First-principles data

r²SCAN predicts that GdThAu2 (space group Pmn21) has a sizes of spin moments (with spin-orbit coupling, Gd) of 7.11 μB. r2SCAN+rVV10 shifted to the HSE06 gap predicts that Tl3CeBi2Se6 (space group C2/m) has a refractive index at long wavelengths of 3.11, an electronic permittivity of 9.64, a refractive index at 589 nm of 3.46, a birefringence at long wavelengths of 0.040, a birefringence at 589 nm of 0.068 and an onset of direct absorption at 1 per μm of 2.82 eV. r2SCAN+rVV10 gives FrAtCl4 (space group C2/c) a calculated band gap of 2.6 eV. r²SCAN gives TiNb4Ir5 (space group P4/mmm) a states at Fermi level with spin-orbit coupling of 0.69 per eV per atom and a cohesive energy with spin-orbit coupling of 6.86 eV/atom. r²SCAN predicts that Y5Co2Bi (space group I4/mcm) has a field gradient Vzz (Co) of 3.11 ×10²¹ V/m², a field gradient's asymmetry (Co) of 0.49, a quadrupole coupling size (Co) of 31.6 MHz, a highest NQR line (Co) of 6.59 MHz, a field gradient Vzz (Bi) of -4.64 ×10²¹ V/m² and a field gradient's asymmetry (Bi) of 0.23. r2SCAN+U predicts that AgUF6 (space group R-3) has a volume of 18 Å³ per atom. r²SCAN gives HfRuC (space group P-62m) a quadrupole coupling size (Ru) of 8.34 MHz and a highest NQR line (Ru) of 2.34 MHz. r²SCAN predicts that AuIn2PuO8 (space group C2/m) has an energy above hull of 81 meV/atom, a cohesive energy of 4.48 eV/atom, a density of 8.24 g/cm³ and a formation energy with spin-orbit coupling of -1.683 eV/atom. r²SCAN gives barium metagermanate (space group P-1) a volume of 17 Å³ per atom. r2SCAN+rVV10 predicts that CuC5NH3I4 (space group P-1) has an electrons per atom (filled shells, Cu 3d) of 9.8, a band centre from the valence band top (filled shells, Cu 3d) of -1.46 eV, an electrons per atom (filled shells, C 2p) of 2.5, a band centre from the valence band top (filled shells, C 2p) of -6.08 eV, an electrons per atom (filled shells, N 2p) of 3.4 and a band centre from the valence band top (filled shells, N 2p) of -5.91 eV. r²SCAN gives SrPbBi2TiNb2O12 (space group I4mm) a hole mass (in the ab plane) of 0.68 m_e. r²SCAN predicts that CsV2TeO8 (space group P-3) has an electrons per atom (filled shells, Te 5p) of 1.3, a band centre from the Fermi level (filled shells, Te 5p) of -7.80 eV, an electrons per atom (filled shells, O 2p) of 4.8 and a band centre from the Fermi level (filled shells, O 2p) of -4.42 eV. r2SCAN+rVV10 predicts that GeVTe3 (space group P-1) has a shear modulus of 17.2 GPa, a Young's modulus of 42.8 GPa, a Poisson ratio of 0.24, a density of 5.97 g/cm³, a hydrostatic bulk modulus of 22.1 GPa and a universal anisotropy index of 2.4. r2SCAN+U gives Na2CaWF8 (space group Pmmm) an energy of formation of -3.2 eV per atom. HSE predicts that CsLi2TeI (space group I4mm) has a calculated least direct gap of 3.73 eV, a calculated band gap with spin-orbit coupling of 3.44 eV and a calculated least direct gap with spin-orbit coupling of 3.48 eV. r²SCAN gives Gd2MgIrO6 (space group P21/c) an other spins edge below the valence band top of 0.14 eV and an other spins edge above the conduction band bottom of 2.73 eV.